Crystal; Space group; System; Theory; Remark; Result; lab value
orthorhombic manganese monophosphide(100); No. 62; slab thickness = 5.1 Å; DFT-PBE; -; net spin moment 1.16 μB per atom; -
monoclinic silicon(IV) oxide(010); No. 9; slab thickness = 4.4 Å; PBE0@PBE; -; ionization potential 10.04 eV; SiO2 (amorphous): ionisation energy 9.4 eV
NaLiTa2O6; R3; -; SevenNet-0 (machine-learned potential); -; volume 12.4 Å3/atom; -
tetragonal InGa2Bi3(100); No. 119; slab thickness = 7.0 Å; PET-OMat-S (machine-learned potential); -; specific surface energy 0.29 J/m2; -
orthorhombic PdNiGe2; No. 31; neutral Ni interstitial, vs. pure elements, 32 atoms/cell; DFT-r2SCAN; doubtful: it includes the strain energy of another functional's geometry; formation enthalpy 0.45 eV; -
rhombohedral ScLaBiFeO6; No. 146; -; DFT (LDA); not the ground state; net spin moment 0.50 μB per atom; -
wurtzite indium mononitride(11-20); No. 186; slab thickness = 3.6 Å; PBE+D3(BJ); -; ionization potential 5.40 eV; -
trigonal Ge7Si; No. 156; neutral Ge vacancy (site 3 of 7), supercell size: 32 atoms; DFT-HSE06; doubtful: the moment doesn't fit the electron count, so bands are partly filled on this k-mesh; "calculated electronic gap between occupied and empty levels 0.000 eV; net spin magnetization integrated over the cell 1 μ_B; largest single-site spin moment (m_max) 0.192 μ_B"; -
tetragonal Ca2Pb3Sn2Sb; No. 115; -; DFT (LDA); -; DOS within ~0.4 eV of E_F 0.497 states/eV per atom; -
ZrS2; P-3m1; neutral S vacancy, under -4.5% of biaxial strain in the (0001) plane, 27-atom cell; PBE+D3(BJ); doubtful; "net spin magnetization integrated over the cell 0.274 μ_B; largest single-site spin moment (m_max) 0.023 μ_B"; -
trigonal Sr2CaF6(11-20); No. 164; slab thickness = 5.9 Å; DFT-PBEsol; -; ionization potential 6.26 eV; -
monoclinic Cu3Se2; No. 8; neutral Cu vacancy (7-fold site), 30-atom supercell, Cu-rich conditions; DFT-PBEsol; -; formation enthalpy 0.45 eV; -